PBEsol run on TiVRuSn [F4̄3m, no. 216] finished: lattice constant a = 6.288 Å
optPBE-vdW run on ScAg₈Zn₂(110) surface [C2/m, no. 12], d_slab = 7.9 Å finished: work function = 4.52 eV